SrMgSn<sub>2</sub>O<sub>6</sub> [R3] by r²SCAN => calculated smallest direct gap 3.33 eV
AlGeTe [R-3m], (0001) surface by r2SCAN+rVV10 => ionisation energy 5.02 eV